crystal, system, functional, remark, result
"bare, unpassivated (001) surface of the C54 polymorph of TiSi2", "surface Si atom (bonded to 2 Si and 4 Ti, and to Ti of the adsorbate; 0.1 Å below the adsorbate-free surface's top heavy atom) beside reacted TiCp(NMe2)3 (split into C6H18N3Ti (on Si and Ti) and C5H5 (on Ti)), surface coverage 0.64 nm⁻²", r2SCAN+rVV10, "the thin slab distorts; the surface is metastable, as it has a lower form; other products may be lower", minimum Si–Si bond length 2.44 Å; Si-Si bond length (max) 2.56 Å; minimum bond distance r_min(Si–Ti) 2.57 Å; longest Si–Ti bond length 2.79 Å; substrate–adsorbate bond distance d(Si–Ti) 2.72 Å
CH3OH on Al-terminated Ni2Al3(10-11), -, RPBE//rev-vdW-DF2, the same calculation in rev-vdW-DF2 missed its lab check, "adsorbate binding energy (negative = attractive) -0.46 eV; formation energy E_f with respect to gaseous CH4, H2O and H2 0.83 eV"
tetragonal SrTiO3, "Zn_Ti, charge -1, spin 1/2, about C1 symmetry, nucleus: O with 2 Ti at 1.98 to 2.10 Å and 3 Sr at 2.70 to 2.80 Å, 2.34 Å from the atom with the most spin", DD-PBE0 on HSE06 geometries, this charge is never the stable one; some of the distortion may be the host's own, ¹⁷O hyperfine coupling (A_xx + A_yy + A_zz)/3 -41.7 MHz; A_dip(¹⁷O) (A∥ = A_iso + 2A_dip) -64.4 MHz; electric quadrupole interaction constant eQV_zz/h of O-17 -6.68 MHz; spin density integrated over the atom's Voronoi cell 0.409 electrons
the reaction Al(N(CH3)2)3* + ZrBr4* → Al(N(CH3)2)3Br* + ZrBr3* on Al-terminated D023-ZrAl3(110), -, rev-vdW-DF2, -, "r(Zr···Br) of the scissile bond in the transition structure 5.14 Å; length of the forming Al-Br bond in the transition state 3.13 Å; ν‡ (magnitude of the imaginary frequency, fixed slab) 40 1/cm; net charge on the adsorbate at the saddle point (Bader partitioning) -1.79 e; zero-point energy contribution to the forward activation barrier 0.01 eV"
amorphous In-Ga-Zn oxide (In:Ga:Zn = 1:3:2), "O atom (bonded to 2 Ga and 1 Zn; 3.83 Å from the defect) at an O vacancy with one H 3.6 Å away (charge -1; as H on metal; the missing O was bonded to 1 Ga and 3 Zn; the metals nearest to the vacant site are Zn at 1.2 Å, Ga at 1.6 Å, Zn at 2.4 Å, Ga at 3.0 Å and Ga at 3.5 Å)", r2SCAN, "such values missed their lab check; a learned potential made the glass; metals trap two of the electrons, and in HSE06 such forms are almost never as stable as charge +1", oxygen-17 quadrupolar coupling C_Q 5.22 MHz; electric field gradient asymmetry parameter 0.29
gas-phase reaction WH3Cl2 + H2 → WH4Cl + HCl, -, collision-limit rate theory on PBE0-D3(BJ)//ωB97X-D3(BJ), "the same calculation in ωB97M-V missed its lab check on rates; no saddle was found, and the real rate may be far lower; a second search found a slower path, over a saddle; strong spin-orbit coupling is left out", common logarithm of an upper bound on the second-order rate coefficient in cm³ molecule⁻¹ s⁻¹ at 100 °C in the infinite-pressure limit -27.5; common logarithm of an upper bound on the second-order rate coefficient in cm³ molecule⁻¹ s⁻¹ at 200 °C in the infinite-pressure limit -23.3; common logarithm of an upper bound on the second-order rate coefficient in cm³ molecule⁻¹ s⁻¹ at 300 °C in the infinite-pressure limit -20.6; common logarithm of an upper bound on the second-order rate coefficient in cm³ molecule⁻¹ s⁻¹ at 400 °C in the infinite-pressure limit -18.7
4H-SiC, "Cl_C-Be_Si pair, 4H polytype, charge 0, spin 1/2, on the hexagonal site of C and the quasi-cubic site of Si, about C1 symmetry, nucleus: Si with 3 C at 1.83 Å, 1 Cl at 2.50 Å and 3 Si at 2.63 to 2.65 Å, with the most spin", HSE06, -, spin density integrated over the atom's Voronoi cell 0.320 electrons; PAW-sphere s spin population of the atom 0.014 electrons; site-projected net spin of p character (PAW sphere) 0.135 electrons; atomic d spin population ρ_d (PAW sphere) 0.014 electrons
amorphous indium gallium zinc oxide with an atomic ratio of In:Ga:Zn = 1:2:1, "Zn atom (neighbours O at 1.85, 1.88, 2.13 and 2.25 Å; nearest metal Ga at 3.03 Å; 2.21 Å from the defect) at an O vacancy (charge +2; the missing O was bonded to 2 Ga and 2 Zn; nearest metals Ga at 2.1 Å, Zn at 2.2 Å, Zn at 2.5 Å, Ga at 2.6 Å and Ga at 3.4 Å)", LAK ΔSCF on r2SCAN geometries, "not checked against measurements; a learned potential made the glass; without the cell's charged background, about 0.2 eV higher per unit of positive charge", XPS chemical shift ΔE_b of the Zn 2p level relative to its mean in the defect-free film 0.68 eV
"InMe3 adsorbed on bare Si(111), with adatoms and rest atoms (2×2)", "coverage 0.65 per nm², reacted: split into InCH3 (on Si) and 2 × CH3 (on Si), 2 In-C bonds opened", rev-vdW-DF2//r2SCAN+rVV10, the same calculation in r2SCAN+rVV10 missed its lab check; other products may be lower, "reaction energy for chemisorption from the gas, with reaction at the surface (negative = exothermic) -4.09 eV"
zinc-blende ZnSe, "Li_Zn-Li_Zn pair, charge 0, Cs symmetry, local vibrational mode: the 3rd highest of 4", r2SCAN, -, vibrational frequency in the harmonic approximation 425 1/cm; vibrational wavenumber in the harmonic approximation using a cell with 64 sites and a single k point 426 1/cm; harmonic frequency with both of the defect's Li atoms as ⁶Li instead of ⁷Li 457 1/cm
SiH3Cl adsorbed on Si-terminated CoSi2(111) precovered with 3.4 ethylcyclopentadienyl (EtCp) per nm², supercell area of 1.49 nm², rev-vdW-DF2, this method missed its lab check on clean surfaces; the layer has a lower arrangement that the search missed, adsorbate binding energy (negative = attractive) -0.34 eV
cubic Dy2O3, Ru_i, DD-RSH-CAM, -, "nearest-neighbour Ru–O distance, charge state +6 1.92 Å; nearest-neighbour Ru–O distance, charge state +5 1.94 Å; nearest-neighbour Ru–O distance, charge state +4 1.93 Å; nearest-neighbour Ru–O distance, charge state +3 2.08 Å; nearest-neighbour Ru–O distance, charge state +2 2.15 Å; nearest-neighbour Ru–O distance, charge state +1 2.19 Å"
"transfer of one hydrogen atom from CH3CHCH2* to the surface, leaving CH2CHCH2*, on CoAl(110) (Al/Co-terminated, 6.6 preadsorbed AlCl/nm²)", supercell area of 0.91 nm², r2SCAN+rVV10//rev-vdW-DF2, "the same calculation in rev-vdW-DF2 missed its lab check on clean surfaces' barriers; the layer rearranges into a higher form than its reference, and a lower one may exist; the slab's lower magnetic state isn't used", "activation energy (E_a) relative to the adsorbed reactant state 1.31 eV; energy of the activated complex relative to the reactant in the gas phase 0.61 eV; ΔΔE_TS (covered − clean, each vs. gas phase) 1.74 eV"
reaction Cu(hfac)(cod)* → Cu(CF3C(O)CC(CF3)O)(cod)* + H* on Al-terminated θ-CuAl2(001) precovered with 13.7 H per nm², "1.83 nm² cell, cod: 1,5-cyclooctadiene, hfac: hexafluoroacetylacetonate", harmonic transition-state theory on RPBE//rev-vdW-DF2, "the surface itself rearranges; the layer rearranges into a higher form than its reference, and a lower one may exist; an adsorbed state may be short-lived; it may split as it lands; may include a further rebuilding of the surface; may be too fast, as any rise to the separated fragments isn't counted", base-10 logarithm of the forward reaction rate constant in s⁻¹ at 200 °C -24.9; base-10 logarithm of the forward reaction rate constant in s⁻¹ at 300 °C -18.4; base-10 logarithm of the forward reaction rate constant in s⁻¹ at 400 °C -13.8
AlH(CH3) adsorbed on Al-terminated RuAl(100) precovered with 1.9 chd per nm², "1.61 nm² cell, chd: 1,3-cyclohexadiene", rev-vdW-DF2, this method missed its lab check on clean surfaces, formation energy with respect to solid Al and gas-phase CH4 0.08 eV
amorphous gallium-zinc oxide (5:1 Ga:Zn), "O atom (bonded to 2 Ga and 1 Zn; 2.53 Å from the defect) at interstitial H (charge +1; as a hydroxyl; nearest metals Ga at 2.3 Å, Zn at 2.3 Å, Ga at 2.6 Å, Ga at 2.7 Å and Ga at 2.8 Å)", r2SCAN, such values missed their lab check; a learned potential made the glass; includes a lasting rearrangement of the glass, oxygen-17 quadrupolar coupling C_Q 5.81 MHz; electric field gradient asymmetry parameter 0.23